A neutral Ag-on-Ga antisite (next to 6 Ag and 6 Ga) in Ag6ZnGa5 (C2/m) (36-atom cell, from the pure elements) was studied in HSE06 (remark: doubtful: it includes the strain energy of another functional's geometry), where its formation energy E_f equals 0.02 eV.
A neutral Ta-on-Cu antisite defect (site 2 of 2) in monoclinic KCu2TaSe4 (Pm) (32 atoms per supercell, pure elements as reference) was studied in r²SCAN, where its formation energy E_f equals 1.41 eV.
Within PBEsol, a neutral Ni-on-Mn antisite defect in tetragonal MnNi2Zn (P4/mmm) (32 atoms per supercell, pure elements as reference) (remark: doubtful: it relaxed to a cell whose proportions differ from the given one's by over 8%) is found to have a formation energy E_f of 0.05 eV.
A neutral N vacancy (site 2 of 4) in Sc5In3N8 (Fmm2) (32-atom cell, from the pure elements) was studied in LDA (remark: doubtful: it includes the strain energy of another functional's geometry), where its formation energy E_f equals 3.28 eV.